First-principles data

Within MACE-MPA-0 (machine-learned potential), Zn4SeTe3 in Amm2 is found to have a K$_0$ of 47 GPa.

Within MACE-MPA-0 (machine-learned potential), the (10-10) surface of Au$_3$Ga$_4$In$_2$ in P-3m1 (7.7 Å film) is found to have a γ$_{surf}$ of 0.6 J/m².

Within r²SCAN, YScNb2O8 in P2 is found to have a direction-averaged hole mass m$_h$ (harmonic mean) of 1.909 m0.

Within DFT-LDA, the (11-20) surface of BCV in P-6m2 (5.5 Å film) is found to have a mean nearest-neighbor separation of 1.781 Å, a vertical distance between the film's topmost and bottommost nuclei of 4.261 Å and a closest atom–atom distance of 1.537 Å.

LiLaBi2 in P4/nmm was studied in GGA-PBE, where its density of states within about 0.2 eV of the Fermi energy equals 0.309 states/eV per atom.

A Va$_{\mathrm{Si}}$[0] center (site 2 of 2) in ordered Ge$_{0.25}$Si$_{0.75}$O$_2$ in C2 (24-atom cell) was studied in DFT-LDA, where its total spin moment m$_s$ of the cell equals 4 μ_B and its maximum local spin moment equals 0.788 μ_B.

The (11-20) surface of ordered In$_{0.5}$Sc$_{0.5}$N in P3m1 (7.1 Å film) was studied in HSE, where its VBM depth below vacuum equals 5.2 eV.

The (10-10) surface of hexagonal Pt$_2$Si (16.9 Å film) was studied in GGA-PBEsol, where its work function Φ equals 5.2 eV. In the lab, Pt2Si (I4/mmm) shows a work function of 5.6 eV.

A N$_{\mathrm{C}}$ center (next to 4 Hf and 2 V) in C$_4$Hf$_2$NbV in Pmmm (25% N) was studied in DFT-LDA, where its density of states within about 0.4 eV of the Fermi energy equals 0.479 states/eV per atom.

The (11-20) surface of BiF$_4$Na in R-3m (8.0 Å film) was studied in HSE06@PBE, where its VBM depth below vacuum equals 7.6 eV.

Within PBE+D3(BJ), a Va$_{\mathrm{Se}}$[0] center (next to 2 Mo and 1 Ta) in Mo$_2$Se$_8$TaW in Pmm2 (24-atom cell) is found to have an average nearest-neighbor outward relaxation at the defect site of -0.103 Å and a maximum change in position of a host atom of 0.150 Å.

Within GGA-PBEsol, the (1 1 0) surface of Heusler Co$_2$SnTi in Fm-3m (4.2 Å film) is found to have a magnetic moment of 0.0 μB/atom.

The (1 0 0) surface of AgHf$_2$ in I4/mmm (4.8 Å film) was studied in PET-OMat-S (machine-learned potential), where its γ$_{surf}$ equals 1.8 J/m².

Within GGA-PBE, a thin film exposing the (0001) face of Si$_2$W (about 9 Å thick, with Cu for the outermost Si) is found to have a work function Φ of 4.9 eV.

Within GGA-PBEsol, a Va$_{\mathrm{Si}}$[0] center (site 1 of 3) in Co$_3$Ru$_2$Si$_5$ in P4/mmm (40-atom cell) is found to have an average nearest-neighbor outward relaxation at the defect site of 0.005 Å and a maximum change in position of a host atom of 0.128 Å.

A Bi$_{\mathrm{Sn}}$ center in Si$_5$Sn in P2/m (1 in 4) was studied in MACE-MPA-0 (machine-learned potential), where its substitution energy equals 0.7 eV.

In$_3$S$_4$Sb in I-43m was studied in HSE06@PBE, where its calculated energy gap equals 1.3 eV.

Within GGA-PBE, a thin film exposing the (001) face of Si$_2$Ti (about 9 Å thick, with Hf for the outermost Ti) is found to have a mean nearest-neighbor separation of 2.581 Å, a thickness excluding van der Waals radii of 6.788 Å and a nearest-neighbour separation between a substitutional atom and the host film of 2.711 Å.

The (0 0 1) surface of rock-salt NiO (4.2 Å film) was studied in RPBE (remark: not the ground state; doubtful: it includes the strain energy of another functional's geometry), where its γ$_{surf}$ equals 0.5 J/m².

Within DFT-LDA, the (0 1 0) surface of PdPtSi$_2$ in Pmn2$_1$ (16.6 Å film) is found to have a mean nearest-neighbor separation of 2.398 Å, a vertical distance between the film's topmost and bottommost nuclei of 15.57 Å and a closest atom–atom distance of 2.352 Å.

A Ge$_{\mathrm{Sb}}$ center in half-Heusler MnNiSb in F-43m (12.5% Ge) was studied in DFT-LDA, where its density of states within about 0.4 eV of the Fermi energy equals 0.302 states/eV per atom, its spin polarization around the Fermi energy equals 72.32 %, its total spin moment m$_s$ of the cell equals 31 μ_B and its maximum local spin moment equals 3.905 μ_B.

Within PBEsol+U, a Va$_{\mathrm{O}}$[0] center (site 2 of 2) in Fe$_2$HfO$_6$Zn in R3 (40-atom cell) is found to have a total spin moment m$_s$ of the cell of 0.000 μ_B and a maximum local spin moment of 4.119 μ_B.

A 2D slab of In$_6$S$_3$Se$_2$Te in Cm (1 layer) was studied in HSE (remark: doubtful), where its E$_{vac}$ − E$_{CBM}$ equals 4.3 eV.

Within GGA-PBEsol, a Va$_{\mathrm{Zn}}$[0] center in rock-salt OZn (54-atom cell) (remark: doubtful: the moment doesn't fit the electron count, so bands are partly filled on this k-mesh) is found to have a total spin moment m$_s$ of the cell of 1.728 μ_B and a maximum local spin moment of 0.065 μ_B.

The (0001) surface of α-quartz GeO$_2$ in P3$_2$21 (9.5 Å film) was studied in r²SCAN, where its γ$_{surf}$ equals 0.8 J/m².

Within MACE-MPA-0 (machine-learned potential), the (10-10) surface of hcp Zn (11.3 Å film) is found to have a γ$_{surf}$ of 0.6 J/m². When Zn (P63/mmc) is measured, the mean surface energy is 0.83 J/m² (at melting point).

Within MACE-MPA-0 (machine-learned potential), an In$_{\mathrm{Sn}}$ center in NbS$_4$Sn in P-3m1 (1 in 4) (remark: doubtful: it includes the strain energy of another functional's geometry) is found to have a substitution energy of 0.3 eV.

Within vdW-DF, a Zn$_{\mathrm{Al}}$ center in Al$_3$Sb$_3$Zr$_{10}$ in P-62m (1 in 6) (remark: doubtful: it includes the strain energy of another functional's geometry) is found to have a substitution energy of 0.5 eV.

Within PET-OMat-S (machine-learned potential), a Va$_{\mathrm{Mg}}$[0] center (site 4 of 4) in Mg$_7$SeTe$_6$ in R-3m (42-atom cell, from the pure elements) is found to have an E$_f$ of 2.4 eV.

Within r²SCAN, Al3GaSe4 in I-42m is found to have a ρ of 4.073 g/cm^3, a mean nearest-neighbor separation of 2.557 Å, a unit-cell parameter a of 7.927 Å, a unit cell dimension c of 6.054 Å and an average nearest-neighbor distance around Al (CN = 4) of 2.911 Å.

Within PET-OMAD-S (machine-learned potential), CdMgS$_3$Zn in C222$_1$ is found to have a shear sound speed (polycrystalline) of 2.346 km s⁻¹ and a Debye temperature derived from elastic moduli of 280.2 K.

RuCoNiAl in F-43m was studied in DFT-LDA, where its magnetic moment equals 0.4 μB/atom.